Computed values

Q: What does GGA-PBEsol give for the band of the Si-O stretch of O bonded to Hf and Si (mixed with the Hf-O stretch of O bonded to Hf and Si; one mode per cell) at the reacting site before the step O-HfI3* + H → O-HfI2* + HI (earlier: HfI4 binds at O-H and loses I as HI) on Q³ α-cristobalite SiO$_{2}$(101) surface (4.9 SiOH nm⁻²) (1.6 nm² cell)?
A: The average length of the bonds undergoing the stretching vibration is 1.632 angstrom.